Calculated properties

compound & space group & system & theory & cell volume per atom [Å³ per atom] \\
\hline
KLaZrTiO6 & I-4 & +3% biaxial strain in the (001) plane & DFT (r2SCAN) & 13.4 \\